- diamond cubic silicon, substitutional Mo impurity (Mo_Si), charge -1, spin 1/2, about D2d symmetry, nucleus: Mo with 4 Si at 2.41 Å, part of the defect and with the most spin: DD-PBE0 on HSE06 geometries (remark: not checked against measurements) ⁹⁵Mo nuclear quadrupole coupling constant -2.97 MHz
- baddeleyite-type hafnium oxide, interstitial Mo (Mo_i), charge +1, spin 1/2, about C1 symmetry, nucleus: Mo with 6 O at 2.10 to 2.23 Å and 3 Hf at 2.58 to 2.70 Å, part of the defect and with the most spin: r²SCAN on HSE06 geometries (remark: not checked against measurements) ⁹⁵Mo nuclear quadrupole coupling constant 4.95 MHz